HgCdTe2 in P3m1
functional: rVV10
mean density of states in a window of roughly ±0.2 eV centred on EF: 0.599 states/eV per atom

TaRh2Cu in Pmmm
functional: PBEsol
mean density of states in a window of roughly ±0.2 eV centred on EF: 0.389 states/eV per atom
average band velocity magnitude at EF: 3.091 10⁵ m/s

AgRu2 in No. 194
functional: LDA
mean density of states in a window of roughly ±0.2 eV centred on EF: 1.095 states/eV per atom

PtTe in No. 166, -2.4% uniaxial strain along [1-100]
functional: LDA
mean density of states in a window of roughly ±0.2 eV centred on EF: 0.471 states/eV per atom
average band velocity magnitude at EF: 7.847 10⁵ m/s

TiTaC2 in R3m
functional: r²SCAN
mean density of states in a window of roughly ±0.2 eV centred on EF: 0.437 states/eV per atom
average band velocity magnitude at EF: 3.597 10⁵ m/s

AgCu4Al3 in P3m1
functional: r²SCAN
mean density of states in a window of roughly ±0.2 eV centred on EF: 0.287 states/eV per atom

Mo3V5 in No. 25
functional: optB88-vdW
mean density of states in a window of roughly ±0.2 eV centred on EF: 0.984 states/eV per atom

Mo3W5 in No. 65
functional: r²SCAN
mean density of states in a window of roughly ±0.2 eV centred on EF: 0.425 states/eV per atom

NbGa3 in I4/mmm, +1.6% uniaxial strain along [001], other dimensions held
functional: PBEsol
mean density of states in a window of roughly ±0.2 eV centred on EF: 0.169 states/eV per atom
average band velocity magnitude at EF: 3.481 10⁵ m/s
ωp (basal plane): 2.241 eV
ρ × λ (directional average): 44.94 10⁻¹⁶ Ω m²
resistivity–mean free path product in the basal plane: 51.04 10⁻¹⁶ Ω m²
out-of-plane (c-axis) ρλ product: 36.26 10⁻¹⁶ Ω m²

SrCaN4 in C2, +1% uniaxial strain along [010]
functional: HSE06
mean density of states in a window of roughly ±0.2 eV centred on EF: 0.369 states/eV per atom
E_strained − E_unstrained: 0.257 meV atom⁻¹
uniaxial normal stress (compression negative): 0.576 GPa

AlGaNP in No. 17
functional: WC
mean density of states in a window of roughly ±0.2 eV centred on EF: 0.079 states/eV per atom

CoIn3Ni2 in No. 65
functional: LDA
mean density of states in a window of roughly ±0.2 eV centred on EF: 0.611 states/eV per atom

Mg2VTaN4 in P2/m
functional: vdW-DF-cx
mean density of states in a window of roughly ±0.2 eV centred on EF: 0.353 states/eV per atom
spin polarization ratio near the Fermi energy: 48.95 %
maximum local spin moment: 1.169 μ_B

CuNbRu2 in No. 123
functional: HSE06
mean density of states in a window of roughly ±0.2 eV centred on EF: 0.620 states/eV per atom
average band velocity magnitude at EF: 4.754 10⁵ m/s
VRH shear modulus G: 110.5 GPa
Hill Young's modulus EH: 290.1 GPa
elastic constant C11: 381.1 GPa
elastic constant C12: 146.9 GPa

Sb2Te in No. 129
functional: HSE06+D3(BJ)
mean density of states in a window of roughly ±0.2 eV centred on EF: 0.392 states/eV per atom

GeSi6C in R3m
functional: r²SCAN
mean density of states in a window of roughly ±0.2 eV centred on EF: 0.038 states/eV per atom

Pt5Ru in No. 65
functional: PBEsol
mean density of states in a window of roughly ±0.2 eV centred on EF: 1.527 states/eV per atom
VRH shear modulus G: 106.7 GPa
Hill Young's modulus EH: 285.7 GPa
Poisson's ratio from the Hill-averaged bulk and shear moduli: 0.339
vL (polycrystal): 4.659 km/s
transverse acoustic velocity vT in polycrystalline form: 2.297 km/s

CrB-type VB in Cmcm, +1.2% biaxial strain in the (100) plane
functional: HSE06
mean density of states in a window of roughly ±0.2 eV centred on EF: 0.220 states/eV per atom
average band velocity magnitude at EF: 4.866 10⁵ m/s
E_strained − E_unstrained: 5.403 meV atom⁻¹
mean in-plane stress σ∥ (positive = tensile): 8.067 GPa

AgAuMgY in No. 216
functional: revTPSS
mean density of states in a window of roughly ±0.2 eV centred on EF: 0.630 states/eV per atom
average band velocity magnitude at EF: 5.836 10⁵ m/s

Cu3Ge2Ir4 in No. 164
functional: HISS
mean density of states in a window of roughly ±0.2 eV centred on EF: 0.325 states/eV per atom

TiS in P-6m2, +1.5% shear strain between [1-100] and [0001]
functional: HSE06
mean density of states in a window of roughly ±0.2 eV centred on EF: 0.102 states/eV per atom
E_strained − E_unstrained: 1.612 meV atom⁻¹
τ_shear: 2.378 GPa

TiZnGa2 in P4/mmm
functional: AM05
mean density of states in a window of roughly ±0.2 eV centred on EF: 0.280 states/eV per atom
average band velocity magnitude at EF: 6.745 10⁵ m/s

Pt5Au in P4/mmm
functional: LDA
mean density of states in a window of roughly ±0.2 eV centred on EF: 1.461 states/eV per atom

InRu2Ti in No. 225
functional: HSE06
mean density of states in a window of roughly ±0.2 eV centred on EF: 0.653 states/eV per atom
average band velocity magnitude at EF: 3.878 10⁵ m/s